r2SCAN+U gives LaMnF5 in C2/c an rms atomic displacement of lanthanum per Cartesian direction at 0 K of 0.035 angstrom, an rms atomic displacement of manganese per Cartesian direction at 0 K of 0.044 angstrom and an rms atomic displacement of fluorine per Cartesian direction at 0 K of 0.077 angstrom.
r²SCAN predicts that CaNb$_{4}$O$_{11}$ in P6$_{3}$22 has an rms atomic displacement of calcium per Cartesian direction at 0 K of 0.052 angstrom, an rms atomic displacement of niobium per Cartesian direction at 0 K of 0.035 angstrom and an rms atomic displacement of oxygen per Cartesian direction at 0 K of 0.058 angstrom.
r²SCAN gives AgMgGaF$_{6}$ in P$\bar{3}$1c an rms atomic displacement of silver per Cartesian direction at 0 K of 0.047 angstrom, an rms atomic displacement of magnesium per Cartesian direction at 0 K of 0.055 angstrom, an rms atomic displacement of gallium per Cartesian direction at 0 K of 0.042 angstrom and an rms atomic displacement of fluorine per Cartesian direction at 0 K of 0.065 angstrom.
r²SCAN gives ordered Sc$_{4.5}$Al$_{1.5}$N in P$\bar{3}$m1 an rms atomic displacement of scandium per Cartesian direction at 0 K of 0.046 angstrom, an rms atomic displacement of aluminum per Cartesian direction at 0 K of 0.054 angstrom and an rms atomic displacement of nitrogen per Cartesian direction at 0 K of 0.054 angstrom.
r²SCAN predicts that GdCuO$_{2}$ in R$\bar{3}$m has an rms atomic displacement of gadolinium per Cartesian direction at 0 K of 0.034 angstrom, an rms atomic displacement of copper per Cartesian direction at 0 K of 0.050 angstrom and an rms atomic displacement of oxygen per Cartesian direction at 0 K of 0.055 angstrom.
r²SCAN predicts that NbFeAs in Pnma has an rms atomic displacement of niobium per Cartesian direction at 0 K of 0.037 angstrom, an rms atomic displacement of iron per Cartesian direction at 0 K of 0.043 angstrom and an rms atomic displacement of arsenic per Cartesian direction at 0 K of 0.037 angstrom.
r²SCAN gives Ba$_{3}$MgRu$_{2}$O$_{9}$ in P$\bar{3}$m1 an rms atomic displacement of barium per Cartesian direction at 0 K of 0.034 angstrom, an rms atomic displacement of magnesium per Cartesian direction at 0 K of 0.051 angstrom, an rms atomic displacement of ruthenium per Cartesian direction at 0 K of 0.029 angstrom and an rms atomic displacement of oxygen per Cartesian direction at 0 K of 0.057 angstrom.
r²SCAN gives YAu$_{2}$ in I4/mmm an rms atomic displacement of yttrium per Cartesian direction at 0 K of 0.038 angstrom and an rms atomic displacement of gold per Cartesian direction at 0 K of 0.036 angstrom.
r²SCAN predicts that Ca$_{5}$Ga$_{6}$O$_{14}$ in Cmc2$_{1}$ has an rms atomic displacement of calcium per Cartesian direction at 0 K of 0.050 angstrom, an rms atomic displacement of gallium per Cartesian direction at 0 K of 0.038 angstrom and an rms atomic displacement of oxygen per Cartesian direction at 0 K of 0.059 angstrom.
r2SCAN+U gives calcite-type chromium borate an rms atomic displacement of chromium per Cartesian direction at 0 K of 0.035 angstrom, an rms atomic displacement of boron per Cartesian direction at 0 K of 0.049 angstrom and an rms atomic displacement of oxygen per Cartesian direction at 0 K of 0.050 angstrom.
r²SCAN predicts that Cu3Au-type Ni$_{3}$Sn has an rms atomic displacement of nickel per Cartesian direction at 0 K of 0.042 angstrom and an rms atomic displacement of tin per Cartesian direction at 0 K of 0.032 angstrom.
r²SCAN gives dolomite calcium magnesium carbonate an rms atomic displacement of calcium per Cartesian direction at 0 K of 0.050 angstrom, an rms atomic displacement of magnesium per Cartesian direction at 0 K of 0.051 angstrom, an rms atomic displacement of carbon per Cartesian direction at 0 K of 0.051 angstrom and an rms atomic displacement of oxygen per Cartesian direction at 0 K of 0.060 angstrom.
r²SCAN gives lithium scandate in I4$_{1}$/amd an rms atomic displacement of lithium per Cartesian direction at 0 K of 0.097 angstrom, an rms atomic displacement of scandium per Cartesian direction at 0 K of 0.039 angstrom and an rms atomic displacement of oxygen per Cartesian direction at 0 K of 0.055 angstrom.
r²SCAN gives SmIr$_{2}$Si$_{2}$ in I4/mmm an rms atomic displacement of samarium per Cartesian direction at 0 K of 0.032 angstrom, an rms atomic displacement of iridium per Cartesian direction at 0 K of 0.027 angstrom and an rms atomic displacement of silicon per Cartesian direction at 0 K of 0.043 angstrom.
r²SCAN predicts that Ba$_{2}$IrO$_{5}$ in Pnma has an rms atomic displacement of barium per Cartesian direction at 0 K of 0.038 angstrom, an rms atomic displacement of iridium per Cartesian direction at 0 K of 0.027 angstrom and an rms atomic displacement of oxygen per Cartesian direction at 0 K of 0.061 angstrom.
r²SCAN gives ordered Ba$_{1.5}$Sr$_{0.5}$MgSi$_{2}$O$_{7}$ in Cm an rms atomic displacement of barium per Cartesian direction at 0 K of 0.037 angstrom, an rms atomic displacement of strontium per Cartesian direction at 0 K of 0.041 angstrom, an rms atomic displacement of magnesium per Cartesian direction at 0 K of 0.050 angstrom, an rms atomic displacement of silicon per Cartesian direction at 0 K of 0.042 angstrom and an rms atomic displacement of oxygen per Cartesian direction at 0 K of 0.059 angstrom.
r2SCAN+U predicts that K$_{2}$Ni$_{2}$(SO$_{4}$)$_{3}$ in P2$_{1}$3 has an rms atomic displacement of potassium per Cartesian direction at 0 K of 0.066 angstrom, an rms atomic displacement of nickel per Cartesian direction at 0 K of 0.042 angstrom, an rms atomic displacement of sulfur per Cartesian direction at 0 K of 0.041 angstrom and an rms atomic displacement of oxygen per Cartesian direction at 0 K of 0.067 angstrom.
r²SCAN predicts that Cu3SbS4 in Pmn21 has an rms atomic displacement of copper per Cartesian direction at 0 K of 0.053 angstrom, an rms atomic displacement of antimony per Cartesian direction at 0 K of 0.038 angstrom and an rms atomic displacement of sulfur per Cartesian direction at 0 K of 0.052 angstrom.
r²SCAN gives HgIn2S4 in Fd-3m an rms atomic displacement of mercury per Cartesian direction at 0 K of 0.043 angstrom, an rms atomic displacement of indium per Cartesian direction at 0 K of 0.042 angstrom and an rms atomic displacement of sulfur per Cartesian direction at 0 K of 0.051 angstrom.
r2SCAN+rVV10 gives KTlBr$_{4}$ in Pnna an rms atomic displacement of potassium per Cartesian direction at 0 K of 0.071 angstrom, an rms atomic displacement of thallium per Cartesian direction at 0 K of 0.045 angstrom and an rms atomic displacement of bromine per Cartesian direction at 0 K of 0.062 angstrom.
r²SCAN predicts that CaZnSi$_{2}$O$_{6}$ clinopyroxene has an rms atomic displacement of calcium per Cartesian direction at 0 K of 0.049 angstrom, an rms atomic displacement of zinc per Cartesian direction at 0 K of 0.041 angstrom, an rms atomic displacement of silicon per Cartesian direction at 0 K of 0.040 angstrom and an rms atomic displacement of oxygen per Cartesian direction at 0 K of 0.055 angstrom.
r2SCAN+U+rVV10 gives Rb$_{2}$WCl$_{6}$ in C2/m an rms atomic displacement of rubidium per Cartesian direction at 0 K of 0.059 angstrom, an rms atomic displacement of tungsten per Cartesian direction at 0 K of 0.038 angstrom and an rms atomic displacement of chlorine per Cartesian direction at 0 K of 0.065 angstrom.
r²SCAN gives Ba$_{5}$Nb$_{3}$O$_{3}$F$_{20}$ in P6$_{3}$/m an rms atomic displacement of barium per Cartesian direction at 0 K of 0.040 angstrom, an rms atomic displacement of niobium per Cartesian direction at 0 K of 0.036 angstrom, an rms atomic displacement of oxygen per Cartesian direction at 0 K of 0.066 angstrom and an rms atomic displacement of fluorine per Cartesian direction at 0 K of 0.068 angstrom.
r²SCAN predicts that half-Heusler NbCoGe has an rms atomic displacement of niobium per Cartesian direction at 0 K of 0.031 angstrom, an rms atomic displacement of cobalt per Cartesian direction at 0 K of 0.036 angstrom and an rms atomic displacement of germanium per Cartesian direction at 0 K of 0.036 angstrom.